DFT results

Task: estimate the PBE+D4 result for Tl2Ga2SSe3 (P3m1).
Answer: calculated band gap 0.00 eV

Task: estimate the PBE result for Al3As2Sb (Imm2).
Answer: calculated band gap 1.07 eV